DFT results

| compound | space group | case | theory | result |
|---|---|---|---|---|
| trigonal OSe₃Si | P3₁ | - | DFT-HSE06 | calculated band gap 2.72 eV |
| hexagonal N₂W | P6₄22 | - | r2SCANh | energy of formation -0.25 eV/atom |
| tetragonal ordered Hf₀.₇₅Zr₀.₂₅O₂ | I-42m | - | DFT-r2SCAN | bulk modulus 197 GPa |
| cubic Ge₃O₈Zn₂ | P4₃32 | - | DFT-HSE06 | calculated band gap 4.60 eV |
| rhombohedral LaLi₅NaSb₃ | R3m | - | r2SCAN+rVV10 | calculated band gap 0.56 eV |
| monoclinic O₁₃Sr₂Ti₆ | C2/m | - | r2SCAN+U+rVV10 | shear modulus 64 GPa; Young's modulus 167 GPa |
| tetragonal Cu₂Mo₄O₁₆Sr₃ | P-4 | - | r2SCAN+U | calculated least direct gap 1.66 eV |
| tetragonal Ca₂O₄Ti | I4/mmm | - | r2SCAN+rVV10 | volume 12.3 Å³/atom |
| trigonal CsSi₂Te₂Y₂ | P-3m1 | - | DFT-r2SCAN | density 4.99 g/cm³; cohesive energy 4.37 eV/atom; states at Fermi level 0.23 per eV per atom |
| orthorhombic In₃LaO₉Y₂ | Pnma | - | DFT-HSE06 | calculated band gap 4.28 eV |
| rhombohedral Co₂MnN₃ | R3m | - | DFT-r2SCAN | energy of formation -0.07 eV/atom |
| MoO3 | P212121 | (001) surface | r2SCAN+U | surface energy 0.28 J/m2 |